Simulation summary

Formula & Symmetry & Theory & Remark & Result \\
\hline
AgBi$_{2}$S$_{3}$F & P2$_{1}$/m & r2SCAN & - & optical absorption threshold at 10 per micron 2.150 eV; reflectivity at 589 nm 39.54 %; refractive index at 589 nm 4.357; 589 nm extinction coefficient 0.360; refractive index at 193 nm 1.330; 193 nm extinction coefficient 2.065 \\
K$_{7}$CuO$_{4}$ & Imm2 & MACE-MPA-0 (machine-learned potential) & doubtful: it relaxed to a cell whose proportions differ from the given one's by over 8% & V/N 24.6 Å^3/atom \\